First-principles data

Task: estimate the MACE-MPA-0 (machine-learned potential) result for a sheet of ordered Zr0.5Ti0.5Te2 [#10] (1 monolayer) (remark: doubtful: it includes the strain energy of another functional's geometry).
Answer: ΔHf -0.79 eV/atom

Task: estimate the DFT (PBE) result for the point defect V(N)^× in TaHfN2 [#187] (calculated in a cell of 36 atoms).
Answer: average displacement of first-nearest-neighbor atoms away from the defect site 0.000 Å and maximum change in position of a host atom 0.074 Å